Computed values

substrate-free (0001) slab of 6 cation planes cut from hexagonal La₂O₃ (space group P-3m1), indexed on a 3.9 × 3.9 × 6.1 Å cell, 2×2 cell, bare, doped with 1 Hf for La and 1 N for O per 53 Å² cell, dopants in the outermost cation layer; PBEsol on r2SCAN+rVV10 geometries (remark: not checked against measurements; includes a lasting rearrangement of the host); solution energy (taking up monoclinic HfO2 and NH3 and giving off hexagonal La2O3 and H2O): 2.566 eV per Hf; Δ(E_vac,near − E_vac,far) on doping (faces near to and far from the dopants): -0.42 eV